{"compound": "Ag2Cu2Ga6O9", "space_group": "P21/m", "method": "r²SCAN", "net moment [μB per atom]": 0.00}
{"compound": "ScCa2S3", "space_group": "P-3m1", "method": "r²SCAN", "width of the clear window above the lowest plasmon [eV]": 0.00, "width of the hyperbolic range of photon energy [eV]": 0.62, "chroma C*": 30, "lightness L*": 31, "redness a*": 25, "yellowness b*": -16}
{"compound": "K5Cs2O2I3", "space_group": "I4/mmm", "method": "r²SCAN+rVV10", "lowest optical vibration [cm⁻¹]": 20, "highest vibration at Γ, with the longitudinal shift [cm⁻¹]": 323, "frequency of K in step with its own copies [cm⁻¹]": 118}
{"compound": "YSr2SbO6", "space_group": "R-3", "method": "r²SCAN, averaged at 300 K", "mean hole mass [mₑ]": 3.24}
{"compound": "Ti4Sr3P2O6", "space_group": "P4/mbm", "method": "r²SCAN", "density [g/cm³]": 4.76, "cohesive energy [eV/atom]": 5.90, "states at Fermi level [per eV per atom]": 0.299}
{"compound": "GaMgLi", "space_group": "Cmcm", "method": "r²SCAN", "net moment [μB per atom]": 0.00}
{"compound": "ilmenite-type ZnSiO3", "space_group": "R-3", "method": "r²SCAN", "electronic permittivity": 3.53}
{"compound": "PdLi3Si", "space_group": "P63/mmc", "method": "r²SCAN", "net moment [μB per atom]": 0.00}
{"compound": "PtPbTe", "space_group": "P213", "method": "r²SCAN", "net moment [μB per atom]": 0.00}
{"compound": "Li3BaCd2P3", "space_group": "R3m", "method": "HSE", "computed band gap [eV]": 1.38}
{"compound": "PbBi2OS3", "space_group": "P4/nmm", "method": "r²SCAN+rVV10", "energy of formation [eV per atom]": -0.73}
{"compound": "Ti3ZrH4", "space_group": "Cmmm", "method": "r²SCAN", "computed band gap [eV]": 0.00}